r2SCAN+rVV10 predicts that the reaction PH3(g) + H* → PH2* + H2(g) (exchange with a surface group; the two bonds swap partners) at a surface Si atom on hydrogen-passivated silicon (001) 2×1 surface with one buried P atom just under the reaction site (2.36 nm² cell) has a TS distance between the P and Si atoms that become bonded of 2.43 Å, a d(H–H) at the TS (bond formed) of 1.14 Å, a TS bond length of the P–H bond that is cleaved of 1.63 Å, a TS bond length of the Si–H bond that is cleaved of 1.77 Å and a lower bound on the TS imaginary frequency of 1365 cm^-1.